First-principles data

HSE06 gives ordered Mg0.2Cd0.8Se in P3m1, No. 156 a net magnetic moment of 0.0 μB/atom.

r²SCAN+rVV10 gives Ba8AuN4 in R-3m a density of 5.26 g/cm³, an energy above competing phases of 18 meV/atom, a cohesive energy of 3.80 eV/atom and a states at Fermi level of 0.35 per eV per atom.

r2SCAN predicts that Ca3PdAu in P21/c, No. 14 has a density of 5.17 g/cm³, an energy above competing phases of 28 meV/atom, a cohesive energy of 3.41 eV/atom and a states at Fermi level of 0.55 per eV per atom.

r²SCAN+rVV10 predicts that the (102) surface of FeCo3Al2 in P4/mmm has a work function of 4.5 eV.

r2SCAN gives BaMg3Hg2 in C2/m a shear modulus of 15 GPa and a Young's modulus of 40 GPa.

r2SCAN gives NiAl2 in I4/mmm, No. 139 a density of 4.19 g/cm³, an energy above competing phases of 59 meV/atom, a cohesive energy of 4.42 eV/atom and a states at Fermi level of 0.37 per eV per atom.

Boltzmann equation in the hybrid HSE06 gives MgHg3Te4 in P-43m (temperature: 300) a mean lattice thermal conductivity at 300 K by the Boltzmann equation in HSE06 of 1.15 W/(m K), a lattice thermal conductivity in its worst direction at 300 K by the Boltzmann equation in HSE06 of 1.15 W/(m K), a ratio of the best direction's lattice thermal conductivity to the worst's at 300 K by the Boltzmann equation in HSE06 of 1.00, a mean width of the phonons, as a share of their frequency, at 300 K by the Boltzmann equation in HSE06 of 6.32 % and a share of the lattice thermal conductivity that is tunnelling between modes at 300 K by the Boltzmann equation in HSE06 of 7.73 %.

r²SCAN+rVV10 predicts that LaSnBi in Cmcm, No. 63 has a ratio of the second-greatest to the greatest of the three principal plasma energies of 0.92, a share of sunlight that a flat surface absorbs of 42 %, a transmittance of daylight through a film 10 nm thick of 31 %, a plasmonic quality −ε1/ε2 at 1064 nm of 0.50, a reflectance at 1064 nm of 69 % and a contrast of the reflectance between polarisations at 1064 nm of 30 points.